Simulation summary

* Y2Pd3AuSn4 [P-4m2]: r²SCAN B/G 6.06
* Zn2BaO3 [Immm, #71], fluorine-on-oxygen substitution, 2c site (0.5, 0.5, 0): r²SCAN with HSE06 band edges (remark: further charges may be stable) transition level ε(0/+1) measured from the VBM 3.14 eV
* TiCa4N4 [P-1, #2], niobium-on-titanium substitution, defect formation energy minimized over growth conditions: r²SCAN with HSE06 band edges (remark: further charges may be stable) defect formation energy E^f for a mid-gap Fermi level -0.94 eV
* ZnCo2MnN [P4/mmm, #123]: r²SCAN+SOC orbital contribution to the Mn magnetic moment with spins oriented along the c axis 0.019 μB, orbital contribution to the Co magnetic moment with spins oriented along the c axis 0.041 μB, orbital contribution to the Zn magnetic moment with spins oriented along the c axis -0.002 μB, orbital moment per Mn atom (M ∥ a) 0.013 μB
* beryllium phosphorus nitride [R-3, #148]: r²SCAN electron effective mass including polaronic renormalisation 1.5 mₑ, effective mass of the hole polaron 1.7 mₑ
* W3Se2S4 [P3m1, #156], p-type transport: r²SCAN+SOC (remark: The undoped crystal's own electrons and holes change the coefficient by 10 μV/K or more up to 10¹⁹ per cm³ at 900 K, and the second set's often at heavier doping and lower temperature too. Those values hang on the gap, and on giving electrons and holes the same relaxation time. r2SCAN usually makes a gap too narrow. HSE06 gives these bands a gap of 1.06 eV) largest ratio of power factor to scattering time at 600 K with a thermopower of at least 100 μV/K in magnitude 5.8 ×10¹⁰ W/(m K² s), largest ratio of power factor to scattering time at 900 K with a thermopower of at least 100 μV/K in magnitude 14 ×10¹⁰ W/(m K² s)
* Mg3V2O8 [Cmce], holes: HSE06+SOC peak τ-scaled power factor σS²/τ at 600 K 13 ×10¹⁰ W/(m K² s), peak τ-scaled power factor σS²/τ at 900 K 15 ×10¹⁰ W/(m K² s)
* Sr3PaTi2O9 [P-3m1]: HSE06 theoretical Eg^dir 0.55 eV